Calculations on a free-standing (010) slab of polar orthorhombic (Pca21) ZrO2 with 3 cation layers (polar axis c, bare) with r²SCAN+rVV10 (remark: not checked against measurements; it may have no barrier to the lower form; only metastable; the k-mesh can miss a band edge) yield a bulk-based electron affinity of the surface with the higher vacuum level of 3.41 eV and an electron affinity χ of the lower-E_vac face, referenced to the bulk conduction band minimum of 3.09 eV. Calculations on an unsupported 5-cation-layer HfO2 (-111) slab cleaved from the monoclinic P21/c phase (with 1 NH3 taken up on each face per 44 Å² cell) with one-shot HSE06 on r²SCAN+rVV10 orbitals and geometries (remark: not checked against measurements; sensitive to the arrangement of H; the k-mesh can miss a band edge) yield an electron affinity (EA) based on the bulk conduction band edge, averaged over the top and bottom surfaces of 0.67 eV. Calculations on an unsupported 6-cation-layer Hf0.5Zr0.5O2 (001) slab cleaved from the monoclinic P21/c phase (Hf and Zr in alternate planes, with 1 HF taken up on each face per 27 Å² cell) with HSE06 on r²SCAN+rVV10 geometries (remark: not checked against measurements; sensitive to the arrangement of H; the k-mesh can miss a band edge) yield a bulk-based electron affinity of the surface with the higher vacuum level of 3.21 eV and an electron affinity χ of the lower-E_vac face, referenced to the bulk conduction band minimum of 3.11 eV. With r²SCAN+rVV10, we obtain for an isolated TiO2(100) slab of 8 cation layers cleaved from bulk anatase (I41/amd) (2×1 cell, with 2 H2O taken up on each face per 72 Å² cell) (remark: not checked against measurements; sensitive to the arrangement of H; the k-mesh can miss a band edge) an electron affinity (EA) based on the bulk conduction band edge, averaged over the top and bottom surfaces of 4.50 eV.